YAgGe (P6_3mc) was studied in BEEF-vdW, where its formation energy equals -0.6 eV/atom.
AlBrI2 (P-1) was studied in BEEF-vdW, where its formation energy equals -1.0 eV/atom.
Within RPA@r2SCAN, gallium arsenide (P6_3/mmc) is found to have a formation energy of 0.0 eV/atom. In experiments on GaAs (F-43m), the formation enthalpy is -17 kcal/mol (298 K).
Within r²SCAN, Ti2Mo2S5Se3 (P3m1) (remark: doubtful: it includes the strain energy of another functional's geometry) is found to have a formation energy of -1.1 eV/atom.
Within GGA-PBEsol, Ag2MnSnSe4 (I-42m) is found to have a formation energy of -0.2 eV/atom.
Within PET-OMAD-S (machine-learned potential), Mg2Ti2Pd (I4/mmm) is found to have a formation energy of -0.1 eV/atom.
TiZrGe (P4/nmm) was studied in HSE06 (remark: doubtful: it includes the strain energy of another functional's geometry), where its formation energy equals -0.5 eV/atom.
Within TPSS, In2Ga2P3As (P-4m2) (remark: doubtful: it includes the strain energy of another functional's geometry) is found to have a formation energy of -0.3 eV/atom.
Within PET-OMAD-S (machine-learned potential), Sr3PCl3 (Pm-3m) is found to have a formation energy of -2.1 eV/atom.
Within HSE06, Ta2FeCoNi4 (Cmmm) (remark: doubtful: the cell isn't fully relaxed) is found to have a formation energy of -0.2 eV/atom.
ordered CuGa0.5Al1.5 (P-4m2) was studied in MACE-MPA-0 (machine-learned potential), where its formation energy equals -0.2 eV/atom.
BiRhBr6 (C2) was studied in rVV10, where its formation energy equals -0.8 eV/atom.
NiAu5 (Cmmm) was studied in SevenNet-l3i5 (machine-learned potential), where its formation energy equals 0.1 eV/atom.
hafnium monosulfide (P6_3mc) was studied in GGA-PBEsol, where its formation energy equals -1.1 eV/atom.
Within LDA, Sc2Se2Te (Immm) is found to have a formation energy of -1.6 eV/atom.
SrMgGa2 (R3m) was studied in r2SCAN+D3(BJ), where its formation energy equals -0.3 eV/atom.
Within optB88-vdW, SrPtZnAl2 (I4mm) is found to have a formation energy of -0.7 eV/atom.
Within LDA, HfTi2S5Se (P3m1) is found to have a formation energy of -1.5 eV/atom.
Within MACE-MPA-0 (machine-learned potential), K2PdClBr3 (Amm2) is found to have a formation energy of -1.4 eV/atom.
BaMg2AgZn (I4mm) was studied in HSE06, where its formation energy equals -0.2 eV/atom.
Within r2SCAN+D3(BJ)-ATM, NaBiTi2O6 (Imm2) is found to have a formation energy of -2.7 eV/atom.
Sr2Cu2PAs (P-6m2) was studied in GGA-PBEsol, where its formation energy equals -0.8 eV/atom.
Within r²SCAN, Al3BN2P2 (P-4m2) is found to have a formation energy of -0.9 eV/atom.
YLu2F3Br6 (C2/m) was studied in rev-vdW-DF2, where its formation energy equals -2.8 eV/atom.
Within MACE-MPA-0 (machine-learned potential), Nb2Co3Ni3 (C222) is found to have a formation energy of -0.2 eV/atom.
Within PET-MAD-S 1.6+D3(BJ) (machine-learned potential), Sn3S4Se2 (C2/m) is found to have a formation energy of -0.5 eV/atom.
CsBaBr3 (Pnma) was studied in GGA-PBEsol, where its formation energy equals -2.2 eV/atom.
Within PET-MAD-S 1.6 (machine-learned potential), Ga3Al4P6Sb (R3m) is found to have a formation energy of -0.6 eV/atom.
K2NaNbSe4 (I-42m) was studied in SevenNet-0 (machine-learned potential), where its formation energy equals -1.1 eV/atom.
ZrPd2O6 (P-31m) was studied in MACE-MPA-0 (machine-learned potential), where its formation energy equals -1.4 eV/atom.
Within r2SCAN+SOC, BaSrLa2Zn4Si4 (C2/m) is found to have a formation energy of -0.6 eV/atom.
Within rVV10, Sc2CF2 (P-3m1) is found to have a formation energy of -2.6 eV/atom.